First-principles data

crystal; space group; case; method; formation energy [eV]
Ag3SnSe4; I-42m; neutral Ag vacancy, Ag-rich; r²SCAN+rVV10; 0.99
Ca2FeRuSi2; P-4m2; neutral Fe vacancy, Fe-rich; r²SCAN+rVV10; 0.90
hexagonal Zr3GeN2; P63/mmc; neutral vacant N site, at the N-rich extreme; DFT-r2SCAN; 3.71
WC-type VN; P-6m2; neutral vacant N site, at the N-rich extreme; DFT-r2SCAN; 3.90
orthorhombic Hf2ZnN; Cmcm; neutral vacant N site, at the N-rich extreme; DFT-r2SCAN; 3.87
tetragonal Ba2Nb5O9; P4/mmm; neutral vacant O site, at the O-rich extreme; DFT-r2SCAN; 6.43
hexagonal Zr2PbN; P63/mmc; neutral vacant N site, at the N-rich extreme; DFT-r2SCAN; 3.79
La5N4; Immm; neutral N vacancy, N-rich; DFT-r2SCAN; 3.27
orthorhombic ScInS3; Cmc21; neutral vacant S site, at the S-rich extreme; r²SCAN+rVV10; 2.01
LaBi3Te6; R3m; neutral Te vacancy, Te-rich; r²SCAN+rVV10; 1.83
body-centered cubic Ag3PO4; -; neutral vacant Ag site, at the Ag-rich extreme; DFT-r2SCAN; 0.60
tetragonal MgZnTe2; P-4m2; neutral vacant Mg site, at the Mg-rich extreme; r²SCAN+rVV10; 3.99
Mg2Ni2Ta2O9; P-3c1; neutral O vacancy, O-rich; r²SCAN+U; 6.39
rhombohedral Sc2MnFe3; R-3m; neutral vacant Fe site, at the Fe-rich extreme; DFT-r2SCAN; 2.12
tetragonal PtS; P42/mmc; neutral vacant Pt site, at the Pt-rich extreme; DFT-r2SCAN; 2.47
triclinic Tl2SiSe3; P-1; neutral vacant Se site, at the Se-rich extreme; DFT-r2SCAN; 1.95